Computed values

- ordered inverse spinel Zn₂SnO₄ (P4₁22), C_Sn defect, dopant-favourable growth limit, (Δμ_C, Δμ_Sn) = (0, -1.03) eV with respect to the elements: r²SCAN with HSE06 band edges (remark: not checked against measurements) charge-state 0 formation energy (E_F at the VB maximum) 2.62 eV, energy of defect formation with the Fermi level at the gap centre 2.62 eV
- substitutional Ge at the Ga dangling-bond site (three N neighbours) near the interface between Si₃N₄ and the polar faces of GaN, Si₃N₄/GaN interface 1, gallium-polar (0001) orientation of the GaN, 0.6 Å into the GaN: TASK (remark: one site in one model; the same calculation in HSE06 missed its lab check) ε(+2/+1) − E_VBM, GaN 0.57 eV, ε(+1/0) − E_VBM, GaN 1.03 eV
- amorphous mixed oxide of indium, gallium and zinc in the atomic proportions 3:1:1, In atom (bonded to 5 O; to 6 O without the defect; 2.21 Å from the defect) at an O vacancy (charge +2; the missing O was bonded to 3 In; nearest metals In at 2.2 Å, In at 2.5 Å, In at 3.1 Å, Ga at 3.5 Å and In at 3.5 Å): LAK on r²SCAN geometries (remark: such values missed their lab check, which had only other elements; a learned potential made the glass) C_Q (e²qQ/h) of ¹¹⁵In -144 MHz
- B1 MgO, Au_Mg defect, charge +2, spin 1/2, about D4h symmetry, nucleus: Mg with 6 O at 2.04 to 2.11 Å, 4.29 Å from the atom with the most spin, mean of 2 alike: PBEsol on HSE06 geometries (remark: the isotropic part lacks core polarization) ²⁵Mg Fermi contact term a_iso -3.37 MHz, axial component b of the ²⁵Mg hyperfine tensor (A_∥ = A_iso + 2b) -0.67 MHz
- Si (Fd3̄m), Ag interstitial at the Lomer dislocation, Burgers vector 1/2⟨110⟩, line along ⟨110⟩, glide plane (001), core structure: 5/7 ring, one defect per 15.4 Å of line: r2SCAN (remark: not checked against measurements; the crystal between the cell's cores is strongly sheared) ε(+1/0) − E_VBM,bulk at the core 0.47 eV
- the product complex of the gas-phase protolysis V(N(CH3)2)4 + CH3OH → V(N(CH3)2)3(CH3O) + HN(CH3)2, doublet: ωB97X-D3(BJ) interatomic distance R(V-N) for the bond cleaved during the reaction 2.53 Å, Mayer bond order for the vanadium–nitrogen bond that undergoes cleavage in the reaction 0.21, interatomic distance R(H-O) for the bond cleaved during the reaction 2.23 Å, Mayer bond order for the hydrogen–oxygen bond that undergoes cleavage in the reaction 0.00, r(V–O) for the bond made in the reaction 1.83 Å, MBO(V–O) for the bond formed during the reaction 0.88
- surface reaction CH₃NH_ads → CH₃_ads + NH_ads on NiAl(100), Al termination: harmonic transition-state theory on r²SCAN+rVV10//rev-vdW-DF2 (remark: the same calculation in rev-vdW-DF2 missed its lab check on barriers) 200 °C forward rate constant, log10(k/s⁻¹) -9.3, 300 °C forward rate constant, log10(k/s⁻¹) -5.2, 400 °C forward rate constant, log10(k/s⁻¹) -2.3, base-10 logarithm of the per-site reverse rate constant in s⁻¹ at 300 °C and unit coverages -10.4
- reaction AlH3(N(CH3)3)* → AlH2(N(CH3)3)* + H* on Al/Ir-terminated IrAl(110) precovered with 2.9 PF3 per nm², simulation cell of 1.02 nm² in the surface plane: optB88-vdW//rev-vdW-DF2 (remark: the same calculation in rev-vdW-DF2 missed its lab check on clean surfaces' barriers) apparent activation barrier, referenced to the gas-phase reactant -2.97 eV, ΔE_TS relative to the clean surface (gas-phase reference for both) 0.34 eV
- fivefold site of GaF₃(011̄2), ligand transfer F* + Hhfac → hfac* + HF, which hands hfac to a top Ga atom (originally bonded to 5 F), lateral cell area of 2.01 nm²: r²SCAN+rVV10 ΔZPE of activation from the adsorbed state -0.06 eV, zero-point energy correction to the transition-state energy, relative to the separated reactants -0.05 eV, zero-point correction to the adsorption energy before reaction 0.01 eV, zero-point energy correction to the reaction energy, from separated reactants to separated products -0.10 eV
- SF6 adsorbed on α-cristobalite SiO2(101) with 4.9 F per nm², coverage 0.61 per nm², intact: r²SCAN+rVV10 nearest nonbonded approach of adsorbate F to surface Si 3.30 Å, largest change in sulfur-fluorine bond length on adsorption 0.014 Å
- reaction Ni(CH2CHCH2)(Cp)* → Ni(CH2CHCH)(Cp)* + H* on Si-terminated NiSi2(111) precovered with 2.6 N(CH3)2 per nm², simulation cell of 1.15 nm² in the surface plane: rev-vdW-DF2 C-H separation at the saddle point for the dissociating bond 1.65 Å, rigid-slab imaginary frequency at the first-order saddle point, given as a positive number 915 cm^-1, Q_ads^TS (Bader, net) -1.43 e, ZPE correction to the forward barrier -0.24 eV
- the reaction Si3H8* → SiH3SiHSiH3* + H* on Si-terminated TaSi2(10-12) precovered with 7.9 Br per nm², 1.53 nm² cell: optB88-vdW//rev-vdW-DF2 (remark: the same calculation in rev-vdW-DF2 missed its lab check on clean surfaces' barriers; the layer has a lower arrangement that the search missed; the surface itself rearranges; the layer rearranges into a higher form than its reference, and a lower one may exist; may include a further rebuilding of the surface; only an estimate, as no saddle converged; it binds differently on the clean surface) ΔE_TS relative to the clean surface (gas-phase reference for both) 2.04 eV
- 4H-SiC, N_C-O_C complex, 4H polytype, charge state -1, at the C site with 4 Si neighbors at 1.89 Å and the C site with 4 Si neighbors at 1.88–1.90 Å: r2SCAN (remark: such values missed their lab check) initial-state C 1s BE shift vs. pristine bulk (one atom, 2.6 Å from defect center) -0.67 eV, initial-state C 1s BE shift vs. pristine bulk (one atom, 2.8 Å from defect center) -0.62 eV, initial-state C 1s BE shift vs. pristine bulk (one atom, 3.3 Å from defect center) -0.38 eV, initial-state C 1s BE shift vs. pristine bulk (one atom, 4.0 Å from defect center) -0.44 eV, initial-state C 1s BE shift vs. pristine bulk (one atom, 4.1 Å from defect center) -0.59 eV, initial-state C 1s BE shift vs. pristine bulk (one atom, 4.2 Å from defect center) -0.38 eV
- transition state of the second step of aqueous silicon–nitrogen bond cleavage by HF in the silicon nitride model compound Si(OH)₃–NHSiH₃, 6 further explicit waters, etchant at 1 mol/L, associative path; at this point: Si-N breaks: B3LYP-D4/C-PCM internuclear distance of the scissile Si–N bond to the leaving group 2.886 Å, magnitude of the imaginary vibrational frequency 49 cm^-1
- breaking of the silicon-silicon bond in Si(SiH₃)(OH)₂-SiH₃ (a molecular model of silicon) by the OH⁻ ion in water, without additional explicit water molecules, etchant 1 mol L⁻¹, associative route: ωB97M-V/C-PCM//B3LYP-D4 (remark: this method missed its lab check; with so few waters the separated reactants lie too high, so the etchant seems too reactive) relative free energy of the product complex (PC) at 25 °C, with the sum of the isolated reactants set to zero -171.9 kJ/mol
- baddeleyite (ZrO₂), Cl_O-Y_Zr complex, O site (3 × Zr, 2.05–2.16 Å), q = 0: r2SCAN ⟨q_Bader⟩ over 2 O atoms at 2.2 Å from the defect centre -1.35 e, net atomic charge from Bader analysis for one O atom 2.3 Å from the center of the defect -1.36 e, net atomic charge from Bader analysis for one O atom 2.6 Å from the center of the defect -1.32 e, net atomic charge from Bader analysis for one Zr atom 2.8 Å from the center of the defect 2.59 e, net atomic charge from Bader analysis for one Zr atom 2.9 Å from the center of the defect 2.60 e, net atomic charge from Bader analysis for one O atom 3.0 Å from the center of the defect -1.29 e
- solid C12H28GeN2S2Se (SMILES CN(C)CC(C)(C)[S][Ge]1([Se-])[S]C(C)(C)C[N+]1(C)C), molecular crystal, sp. gr. P21/c, Z(primitive) = 4: rev-vdW-DF2 (remark: this method missed its lab check on differences between like compounds; this functional's sublimation energies depend on the pseudopotentials) vibrationless sublimation energy Δ_subE at 0 K 141.9 kJ/mol, approximate solid-to-gas enthalpy change at 298 K (static energy change − 2RT) 137.0 kJ/mol, crystal dissociation energy into unrelaxed monomers 148.3 kJ/mol, conformational energy change from the in-crystal to the relaxed gas-phase geometry -6.3 kJ/mol
- cristobalite-like GeSe2 (I-42d), interstitial Ta: HSE06 (remark: a lower state may be missing; spin-orbit coupling matters here, and is left out; less sure for a partly filled d or f shell; a charge may not be stable; the host's gap may be too narrow; this method missed its lab check) triple donor level (3+/2+) above E_v 0.29 eV, triple donor level (3+/2+) below E_c 2.16 eV, double donor level (2+/+) above E_v 1.11 eV, double donor level (2+/+) below E_c 1.34 eV, donor level (+/0) above E_v 1.32 eV, donor level (+/0) below E_c 1.13 eV
- amorphous HfO₂ bearing 6.7 OH groups per square nanometer, C atom (in C4H12HfN2; bonded to 3 H and N; one of 4 alike) of the adsorbed product of the step O-H* + O-Hf(NMe2)3* → (O)2Hf(NMe2)2* + HNMe2 (earlier: Hf(NMe2)4 binds at O-H and loses NMe2 as HNMe2), coverage 0.84 × 10¹⁴ cm⁻²: r²SCAN ΔSCF on r²SCAN+rVV10 geometries (remark: its lab check passed, but had no case like this; one small patch, and a learned potential made the glass; the product may have lower forms) C 1s core-level binding energy (CLBE, from the surface's pre-adsorption vacuum level, aligned to one measured peak) 289.62 eV
- Ti3SiC2 (P63/mmc), interstitial Rh: PBEsol on r²SCAN geometries (remark: not checked against measurements) Rh defect formation energy (reference: elemental bulk Rh) 0.23 eV
- amorphous indium zinc oxide with an atomic In:Zn ratio of 5:1, In atom (bonded to 6 O; 3.12 Å from the defect) at an O vacancy (charge 0; the missing O was bonded to 1 In and 2 Zn; nearest metals Zn at 1.6 Å, Zn at 1.6 Å, In at 1.8 Å, In at 3.1 Å and In at 3.6 Å): LAK on r²SCAN geometries (remark: such values missed their lab check, which had only other elements; a learned potential made the glass) C_Q (e²qQ/h) of ¹¹⁵In -260 MHz
- the aqueous cleavage of the Si-C bond of Si(CH3)(OH)2-CH3 (a cluster model of a low-k organosilicate) by HF, 3 further explicit waters, etchant at 1 mol/L, dissociative path: LC-ωPBE-D3(BJ)/SMD//B3LYP-D4 (remark: this method missed its lab check; no saddle was found, so a constrained structure stands in for it) relative free energy ΔG of transition state 2 (Si–F bond making accompanied by 2 H transfers) at 25 °C with the separated reactants taken as zero 130.5 kJ/mol
- amorphous mixed oxide of indium, gallium and zinc in the atomic proportions 2:3:1, O atom (of a hydroxyl; neighbours Ga at 1.89 Å (which has 4 O), In at 2.14 Å (4 O); H at 0.990 Å; 0.99 Å from the defect) at an O vacancy holding two H (charge +2; as one H on metal and a hydroxyl; the missing O was bonded to 1 In and 2 Ga; nearest metals Ga at 1.8 Å, In at 2.2 Å, Ga at 2.5 Å, Ga at 3.4 Å and Ga at 3.8 Å): HSE06 on r²SCAN geometries (remark: such values missed their lab check; a learned potential made the glass) ¹⁷O quadrupolar coupling constant C_Q 6.03 MHz, electric field gradient asymmetry parameter 0.65
- gaseous Ga(iPr)3, name: triisopropylgallium: binary-encounter-Bethe (BEB) theory on G0W0 levels//ωB97X-D3(BJ) (remark: not checked against measurements) total electron-impact ionization cross section Q_ion(70 eV) 30.6 Å², total electron-impact ionization cross section Q_ion(100 eV) 29.6 Å², total electron-impact ionization cross section Q_ion(200 eV) 23.5 Å², total electron-impact ionization cross section Q_ion(500 eV) 13.9 Å², total electron-impact ionization cross section Q_ion(1000 eV) 8.51 Å²